alpha-BIBO, neutral fluorine interstitial, 30-atom cell, from the pure elements
functional: LDA
remark: doubtful: it includes the strain energy of another functional's geometry
defect formation enthalpy ΔH$_f$: -1.03 eV

In2Ga2AlP5 in R3m, (11-20) surface, 4.0 Å film
functional: GGA-PBE
surface energy: 0.51 J/m^2

L12 FeNi$_3$(111) in No. 221, 4.0 Å film
functional: MEAM (force field)
surface energy: 1.92 J/m^2

rutile VO2 in P42/mnm, (001) surface, 5.7 Å film
functional: GGA-PBE
surface energy: 0.98 J/m^2

R-diniobium pentoxide(100), 19.4 Å film
functional: LAK
calculated direct band gap: 2.331 eV
experiment: bulk Nb2O5 (orthorhombic, Pbam): band gap = 3.5 eV

NiAuSn$_8$ in No. 21
functional: LDA
formation energy from the elements: -0.14 eV per atom

Sn$_2$PtS$_2$Se$_4$ in No. 8, 2D form, 1 layer
functional: PBE+D3(BJ)
mean nearest-neighbour distance: 2.542 Å
vertical distance between the top and bottom atoms: 3.240 Å
lattice parameter a: 3.732 Å
cell parameter along the b axis: 19.24 Å

V$_2$Cl(001) in No. 21, 5.7 Å film
functional: GGA-PBE
density of states within about 0.2 eV of the Fermi energy: 2.430 states/eV per atom

2H-SnS2 in P-3m1
functional: HSE06@PBE
calculated widest DOS gap near the Fermi level E$_F$: 2.154 eV
calculated gap between the highest occupied and lowest unoccupied levels: 2.154 eV
experiment: band gap = 2.3 eV (hexagonal)

CuO in P42/mmc, (101) surface, 10.3 Å film
functional: r²SCAN
remark: doubtful: it includes the strain energy of another functional's geometry
surface energy: 0.84 J/m^2

MoReS$_4$ in No. 51, neutral molybdenum on the rhenium site, 24-atom cell
functional: PBE+D3(BJ)
average nearest-neighbor outward relaxation at the defect site: 0.009 Å
maximum displacement of a host atom from its unrelaxed position: 0.087 Å

GeBi2Te4 in R3m, sheet, 1 layer
functional: HSE
remark: doubtful
electron affinity χ: 4.84 eV

TeSe$_5$ in No. 5, iodine incorporated on the selenium sublattice (site 3 of 3), 1 in 20
functional: PBE+D3(BJ)
lattice parameter a: 7.072 Å
cell parameter along the b axis: 4.138 Å
cell parameter along the c axis: 10.62 Å
average bond length at the dopant site (2 nearest neighbors): 2.841 Å
relative change in volume per atom: 1.562 %

PdSeS in No. 14
functional: GGA-PBE
remark: doubtful: it includes the strain energy of another functional's geometry
formation energy from the elements: -0.21 eV per atom

B$_2$SbP in No. 115
functional: B3LYP
calculated band gap: 1.93 eV

GaAl$_2$Sb$_3$ in No. 156, cadmium incorporated on the aluminum sublattice (site 1 of 2), 1 in 8
functional: r²SCAN
lattice parameter a: 4.367 Å
cell parameter along the c axis: 10.77 Å
average bond length at the dopant site (4 nearest neighbors): 2.774 Å
relative change in volume per atom: 1.069 %

In$_2$Ga$_2$P$_3$As in No. 8
functional: r²SCAN
formation energy from the elements: -0.42 eV per atom

NaCl-type strontium monotelluride(110), 11.9 Å film
functional: GGA-PBE
ionisation energy: 4.06 eV

rhombohedral perovskite BiAlO$_3$(11-20), 10.7 Å film
functional: PBE+D4
remark: doubtful: it includes the strain energy of another functional's geometry
surface energy: 1.64 J/m^2

Al$_2$PAs(100) in No. 115, 6.0 Å film
functional: HSE
ionisation energy: 5.93 eV

HfTaNbC3 in P3m1, neutral C vacancy (next to 3 Hf and 3 Ta), 24-atom cell, from the pure elements
functional: WC
remark: doubtful: it includes the strain energy of another functional's geometry
defect formation enthalpy ΔH$_f$: 1.20 eV

Ni$_2$In$_3$ in No. 164
functional: r²SCAN
density of states within about 0.4 eV of the Fermi energy: 0.342 states/eV per atom

stishovite (silicon(IV) oxide) in No. 136, aluminum incorporated on the silicon sublattice, 12.5% Al
functional: GGA-PBE
lattice parameter a: 4.259 Å
cell parameter along the c axis: 2.712 Å
average bond length at the dopant site (6 nearest neighbors): 1.875 Å
relative change in volume per atom: 1.776 %

chalcopyrite lithium indium ditelluride in No. 122, neutral hydrogen interstitial, 32-atom cell
functional: GGA-PBEsol
calculated widest DOS gap near the Fermi level E$_F$: 1.205 eV
calculated gap between the highest occupied and lowest unoccupied levels: 0.000 eV
experiment: undoped LiInTe2 (chalcopyrite, I-42d): band gap = 1.46 eV